{"compound": "amorphous InGaZnO4 (cooled at 3 K/ps)", "system": "Zn atom (bonded to 4 O; 3.54 Å from the defect) at interstitial H (charge +1; as a hydroxyl; nearest metals Zn at 2.6 Å, Ga at 2.6 Å, Zn at 2.7 Å, In at 2.8 Å and In at 3.2 Å)", "method": "r2SCAN", "remark": "not checked against measurements; a learned potential made the glass; includes a lasting rearrangement of the glass; without the cell's charged background, about 0.2 eV higher per unit of positive charge; with the core hole its sign may differ", "initial-state ΔBE(Zn 1s) vs. the Zn mean in the defect-free film [eV]": -0.17, "initial-state Zn 1s core-level binding energy shift relative to the same atom in the defect-free structure [eV]": 0.14}